DFT results

PBEsol0 gives TlIn4I5 [R-3m, #166] a C33 of 20.73 GPa, a C44 of 14.24 GPa, a Voigt-Reuss-Hill Poisson ratio ν_VRH of 0.326, a speed of sound (longitudinal, polycrystalline) of 2.229 km/s, a transverse acoustic velocity vT in polycrystalline form of 1.133 km/s and a Debye temperature from elastic constants of 109.9 K.
PBEsol predicts that TaIrGe [P-42m, #111] has a C33 of 275.2 GPa, a C44 of 76.39 GPa, a Voigt-Reuss-Hill Poisson ratio ν_VRH of 0.337, a speed of sound (longitudinal, polycrystalline) of 4.649 km/s, a transverse acoustic velocity vT in polycrystalline form of 2.307 km/s and a Debye temperature from elastic constants of 293.9 K.